First-principles data

## PdIrLa2Ge4 (space group Amm2)
r²SCAN results
average net Bader charge per La atom: 1.57 e
average net Bader charge per Ir atom: -1.25 e
average net Bader charge per Pd atom: -0.86 e
average net Bader charge per Ge atom: -0.26 e

## HgIBr (space group Cmc21)
r²SCAN+rVV10 results
average net Bader charge per Hg atom: 0.57 e
average net Bader charge per I atom: -0.19 e
average net Bader charge per Br atom: -0.39 e

## A15 iron
r²SCAN results
average net Bader charge per Fe atom: 0.00 e

## CuTeBr (space group P21/c)
r²SCAN+rVV10 results
average net Bader charge per Cu atom: 0.43 e
average net Bader charge per Te atom: 0.10 e
average net Bader charge per Br atom: -0.52 e

## Pd9NiFe2 (space group P4/mmm)
r²SCAN results
average net Bader charge per Fe atom: 0.85 e
average net Bader charge per Ni atom: 0.38 e
average net Bader charge per Pd atom: -0.23 e

## AgRuSb6 (space group C2/m)
r²SCAN+rVV10 results
average net Bader charge per Ru atom: -0.48 e
average net Bader charge per Ag atom: -0.22 e
average net Bader charge per Sb atom: 0.12 e

## BaSrMgSi2O7 (space group P21)
r²SCAN results
average net Bader charge per Ba atom: 1.64 e
average net Bader charge per Sr atom: 1.67 e
average net Bader charge per Mg atom: 1.76 e
average net Bader charge per Si atom: 3.30 e
average net Bader charge per O atom: -1.67 e

## Pt12Mg3Sb (space group P4/mmm)
r²SCAN results
average net Bader charge per Mg atom: 1.66 e
average net Bader charge per Pt atom: -0.50 e
average net Bader charge per Sb atom: 1.06 e

## Ir5La2Ge3 (space group Ibam)
r²SCAN results
average net Bader charge per La atom: 1.65 e
average net Bader charge per Ir atom: -0.86 e
average net Bader charge per Ge atom: 0.33 e

## La3Cu2Au (space group P-3m1)
r²SCAN results
average net Bader charge per La atom: 1.32 e
average net Bader charge per Cu atom: -1.13 e
average net Bader charge per Au atom: -1.69 e

## Na6O(AsO4)I (space group F-43m)
r²SCAN results
average net Bader charge per Na atom: 0.86 e
average net Bader charge per As atom: 2.76 e
average net Bader charge per O atom: -1.41 e
average net Bader charge per I atom: -0.87 e

## NiCu2F6 (space group C2/c)
r²SCAN+U results
average net Bader charge per Cu atom: 1.42 e
average net Bader charge per Ni atom: 1.52 e
average net Bader charge per F atom: -0.73 e

## Sn6Fe6Dy (space group Cmcm)
r²SCAN results
average net Bader charge per Dy atom: 1.42 e
average net Bader charge per Fe atom: 0.01 e
average net Bader charge per Sn atom: -0.25 e

## Ca2YbB2O6 (space group C2/m)
r²SCAN results
average net Bader charge per Ca atom: 1.61 e
average net Bader charge per Yb atom: 1.71 e
average net Bader charge per B atom: 2.39 e
average net Bader charge per O atom: -1.62 e

## Ti5Ir4Ga (space group P4/mmm)
r²SCAN results
average net Bader charge per Ti atom: 1.43 e
average net Bader charge per Ir atom: -1.60 e
average net Bader charge per Ga atom: -0.76 e

## Au2MgBa8 (space group C2/m)
r²SCAN results
average net Bader charge per Ba atom: 0.73 e
average net Bader charge per Mg atom: -1.73 e
average net Bader charge per Au atom: -2.04 e

## C9H12Cl2CuN4 (space group P-1)
r²SCAN+rVV10 results
average net Bader charge per Cu atom: 1.06 e
average net Bader charge per C atom: 0.26 e
average net Bader charge per N atom: -0.85 e
average net Bader charge per H atom: 0.11 e
average net Bader charge per Cl atom: -0.64 e

## C22H24N2NiO8 (space group P-1)
r²SCAN+rVV10 results
average net Bader charge per N atom: -1.32 e
average net Bader charge per H atom: 0.27 e
average net Bader charge per Ni atom: 1.34 e
average net Bader charge per C atom: 0.23 e
average net Bader charge per O atom: -1.27 e

## SrAgNpTe3 (space group P21/m)
r²SCAN+rVV10 results
average net Bader charge per Ag atom: 0.03 e
average net Bader charge per Sr atom: 1.50 e
average net Bader charge per Np atom: 1.65 e
average net Bader charge per Te atom: -1.06 e

## NpAc2BaN5 (space group Immm)
r²SCAN results
average net Bader charge per Ba atom: 1.46 e
average net Bader charge per Ac atom: 1.99 e
average net Bader charge per Np atom: 2.36 e
average net Bader charge per N atom: -1.56 e

## GaLa4Si3 (space group Pmm2)
r²SCAN results
average net Bader charge per La atom: 1.22 e
average net Bader charge per Ga atom: -1.04 e
average net Bader charge per Si atom: -1.28 e

## BaCo2Al9 (space group P6/mmm)
r²SCAN results
average net Bader charge per Ba atom: 1.17 e
average net Bader charge per Co atom: -5.18 e
average net Bader charge per Al atom: 1.02 e

## GaCu3Pt2 (space group C2/c)
r²SCAN results
average net Bader charge per Pt atom: -0.65 e
average net Bader charge per Cu atom: 0.20 e
average net Bader charge per Ga atom: 0.70 e

## NaK2SbCl6 (space group P2_1/c)
r²SCAN+rVV10 results
average net Bader charge per K atom: 0.87 e
average net Bader charge per Na atom: 0.88 e
average net Bader charge per Sb atom: 1.71 e
average net Bader charge per Cl atom: -0.72 e